Simulation summary

## tetragonal Li2O4SbTl in I-42m
PBEsol results
ε(0): 13.3

## tetragonal AlKSe2 in I-42d
PBEsol results
ε(0): 9.5

## monoclinic S2Sr in C2/c
r²SCAN results
ε(0): 9.2

## rhombohedral AgCl6LiPb2 in R3
r²SCAN results
ε(0): 16.8

## orthorhombic Ga2SSe2 in Imm2
PBEsol results
ε(0): 11.1

## monoclinic ordered CsNaCdTe1.5Se0.5 in C2
PBEsol results
remark: doubtful
ε(0): 12.4

## cubic B3LiN6Sr4 in Im-3m
LDA results
ε(0): 24.2

## rhombohedral CsScTe2 in R-3m
PBEsol results
remark: doubtful
ε(0): 16.4